indium gallium aluminum phosphide InGaAl₂P₄ in Cm, -4.5% biaxial strain in the (001) plane by PBEsol → minimum optical phonon frequency ω_min at the Γ point (imaginary modes negative) 50.55 cm⁻¹